{"compound": "GeH(SiH₃)(OH)-H + HO₂⁻ reaction (Ge-H oxidation in water, cluster model of SiGe)", "system": "stepwise oxidation mechanism, 3 additional explicit waters, etchant concentration 1 mol/L", "method": "LC-ωPBE-D3(BJ)/SMD//B3LYP-D4", "remark": "this method missed its lab check; ωB97M-V's barriers for Ge and SiGe are far above those from measured etch rates", "Gibbs free energy barrier at 25 °C (largest rise from the reactants or any preceding minimum) [kJ/mol]": 138.5, "log10 of the per-bond transition state theory rate in s⁻¹ at 25 °C in 1 M etchant": -11.5}
{"compound": "Si-Si oxidation in the Si(SiH₃)₂(OH)-SiH₃ silicon cluster model by H₂O₂(aq)", "system": "1 further explicit water, etchant at 1 mol/L, multistep oxidation", "method": "r²SCAN-D4/SMD//B3LYP-D4", "remark": "this method missed its lab check", "Gibbs free energy barrier at 25 °C (largest rise from the reactants or any preceding minimum) [kJ/mol]": 101.6, "log10 of the per-bond transition state theory rate in s⁻¹ at 25 °C in 1 M etchant": -5.0}